Computed values

| formula | system | theory | remark | solute-to-nearest-Rh distance for the Ti solute [Å] | QTAIM charge of the Ti solute [e] | V_Vor(Ti solute) [Å3] |
|---|---|---|---|---|---|---|
| titanium at the coherent interface between Rh(111) and Ru(0001) | lowest-energy site, 1 solute per 0.75 nm², 1:1 coincidence of surface cells, 0° rotation, Ru strained -0.6% and -0.6% | r2SCAN meta-GGA | an idealized interface, with no sites tried inside the Ru | 2.66 | 1.55 | 13.6 |